Calculated properties

Calculations on the rhombohedral CrF₃(101̄0) surface (No. 167) (5.7 Å slab) with PET-OMat-S (machine-learned potential) yield a surface energy of 1.11 J/m².
Calculations on the orthorhombic PtNiGeSi(100) surface (No. 31) (3.5 Å slab) with DFT-PBEsol yield a surface energy of 1.37 J/m².
Calculations on the α-Nb₂C(100) surface (No. 62) (10.9 Å slab) with PET-OMAD-S (machine-learned potential) yield a surface energy of 2.98 J/m².
With DFT-PBEsol, we obtain for the orthorhombic La₂GaAl₂As(010) surface (No. 44) (4.3 Å slab) a surface energy of 1.05 J/m².
Calculations on the rhombohedral BiSb(112̄0) surface (No. 160) (4.5 Å slab) with LAK (remark: doubtful: it includes the strain energy of another functional's geometry) yield a surface energy of 0.20 J/m².
Calculations on the tetragonal SrNi₂Ge₂(100) surface (No. 139) (6.3 Å slab) with DFT-PBEsol (remark: doubtful: it includes the strain energy of another functional's geometry) yield a surface energy of 1.17 J/m².
With PET-OMat-S (machine-learned potential), we obtain for the ε-FeSi(001) surface (15.6 Å slab) a surface energy of 2.22 J/m².
With DFT-PBEsol, we obtain for the orthorhombic ScTaPt₂(010) surface (No. 38) (5.8 Å slab) a surface energy of 1.86 J/m².
Calculations on the (110) surface of B2 CoTi (Pm-3m) (6.3 Å film) with SevenNet-0 (machine-learned potential) yield a surface energy of 1.47 J/m².
With DFT-PBE, we obtain for the (100) surface of MgPbO2 (P4/nmm) (9.6 Å film) a surface energy of 0.50 J/m².
With WC, we obtain for a (001)-oriented surface of periclase (MgO) (8.4 Å slab) (remark: doubtful: it includes the strain energy of another functional's geometry) a surface energy of 0.98 J/m². As measured, it has a surface energy of 1.2 J/m² ((001) face, extrapolated to 0 K).
Calculations on the tetragonal PtPdSi(100) surface (No. 119) (10.1 Å slab) with DFT (LDA) (remark: doubtful: it includes the strain energy of another functional's geometry) yield a surface energy of 1.60 J/m².
Calculations on the trigonal Ga₂NP(112̄0) surface (No. 156) (5.3 Å slab) with DFT-PBE yield a surface energy of 0.55 J/m².
With DFT-PBEsol, we obtain for the tetragonal LaPd₂Sb₂(100) surface (No. 129) (6.9 Å slab) a surface energy of 0.95 J/m².
Calculations on the monoclinic Hg₂As₃I(001) surface (No. 15) (4.2 Å slab) with DFT-PBEsol (remark: doubtful: it includes the strain energy of another functional's geometry) yield a surface energy of 0.25 J/m².
With DFT-r2SCAN, we obtain for the orthorhombic PtAuSn₈(100) surface (No. 21) (6.4 Å slab) (remark: doubtful: it includes the strain energy of another functional's geometry) a surface energy of 0.48 J/m².